Computed values

intermetallic V₇Al (space group R3̄m), point defect Tl_Al, sublattice concentration 1/4 | LDA (remark: doubtful: it includes the strain energy of another functional's geometry) | substitution energy: 1.60 eV
hafnium nickel arsenide HfNi₂As₂ (space group P3̄m1), (112̄0) surface plane, 3.9 Å thick | r²SCAN | surface energy: 1.18 J/m²
calcium indium titanium oxide CaIn₂TiO₆ (space group R3), neutral point defect Caᵢ, 40-atom simulation cell | GGA-PBEsol (remark: doubtful: the moment doesn't fit the electron count, so bands are partly filled on this k-mesh) | net spin moment of the cell: 1.481 μB | largest spin moment on one atom: 0.452 μB
CuCNS (space group P6₃mc), point defect Ni_Cu, sublattice concentration 1/8 | r²SCAN+rVV10 | net spin moment of the cell: 1 μB | largest spin moment on one atom: 0.690 μB
intermetallic In₆Al₇ (space group R3̄m), (101̄1) surface plane, 4.8 Å thick | mBEEF | work function: 4.39 eV
EuBrI (space group Pnma), neutral point defect V_Br, 24-atom simulation cell | MVS | net spin moment of the cell: 57 μB | largest spin moment on one atom: 6.711 μB
palladium zinc oxide Pd₃ZnO₆ (space group Cmmm), neutral point defect V_Pd (6-fold site), vs. pure elements, 40 atoms/cell | PET-OMat-S (machine-learned potential) | formation energy: 4.67 eV
Nb3Au (space group Pm-3n), Ir substituting for Nb, 1 in 24 | r²SCAN | substitution energy: -0.66 eV